DFT results

When Bi4MgTe7 [P-3m1] is calculated with HSEsol, the net moment is 0.00 μB per atom.
When Mg1 Se5 Zn4 [P3m1] is calculated with r2SCAN, the volume is 23.4 Å³ per atom.
When scheelite-type silver pertechnetate is calculated with r2SCAN, the electronic permittivity by r2SCAN is 5.12.
We ran r2SCAN on As1 Cd1 Ga1 S1 [R3m] and found that its theoretical band gap is 0.97 eV.